- Zr2Ga2Al in P4/mbm: DFT (r2SCAN) unscreened intraband plasma energy 2.93 eV, lowest unscreened intraband plasma energy over electric-field directions 2.38 eV, lowest plasmon frequency 16.22 eV, solar energy absorption of an opaque layer 47 %, fraction of daylight transmitted by a 10-nm-thick film 20 %, spectral width of the hyperbolic regime 0.00 eV